Simulation summary

DFT (r2SCAN) predicts that RuCo4NiCu2 (Immm, No. 71) (remark: doubtful: the cell and its end members may not have kept one structure) has a mixing enthalpy with respect to Immm RuNi5Cu2 and Immm RuCo5Cu2 of 0.839 meV per atom.